DFT results

Compound	Space group	Functional	Remark	Conductivity-to-relaxation-time ratio (undoped, a direction, 600 K) [×10¹⁸ per Ω m s]	Conductivity-to-relaxation-time ratio (undoped, a direction, 900 K) [×10¹⁸ per Ω m s]	Intrinsic c-axis conductivity per unit relaxation time (σc/τ) at T = 600 K [×10¹⁸ per Ω m s]	Intrinsic c-axis conductivity per unit relaxation time (σc/τ) at T = 900 K [×10¹⁸ per Ω m s]
CdSe	R3m, rhombohedral	r2SCAN with spin–orbit coupling	The undoped crystal's own electrons and holes change the coefficient by 10 μV/K or more up to 10¹⁸ per cm³ at 900 K, and the second set's often at heavier doping and lower temperature too. Those values hang on the gap, and on giving electrons and holes the same relaxation time. r2SCAN usually makes a gap too narrow. HSE06 gives these bands a gap of 1.44 eV	0.00023	0.011	0.00024	0.011